Simulation summary

According to r²SCAN, a pair of substitutional tantalum (replacing copper) and interstitial hydrogen atoms in copper (space group Fm-3m, No. 225) (cell with 108 lattice sites, defect–defect distance 4.05 Å, 1 bridging host atom, H 6-fold coordinated to Cu) has a change in relaxation volume upon pair formation of 0.2 Å³, a maximum displacement d_max of the host atoms of 0.07 Å, a Bader charge on Ta of 1.16 e, a nearest Ta–Cu separation of 2.58 Å, a Ta off-site displacement of 0.02 Å and a Bader charge on H of -0.29 e.